Simulation summary

Crystal  Case  Theory  Remark  ¹⁷O QCC (C_Q) [MHz]  Asymmetry parameter of the nuclear quadrupole interaction
amorphous InGaZnO4 generated with a cooling rate of 270 K/ps  O atom (bonded to 1 In and 2 Ga; 3.86 Å from the defect) at interstitial H (charge -1; as a hydroxyl; nearest metals Ga at 2.5 Å, In at 2.7 Å, Zn at 3.0 Å, In at 3.4 Å and In at 3.5 Å)  r²SCAN  such values missed their lab check; a learned potential made the glass; it may ionize in a larger cell; metals trap two of the electrons, and in HSE06 such forms are almost never as stable as charge +1  4.96  0.53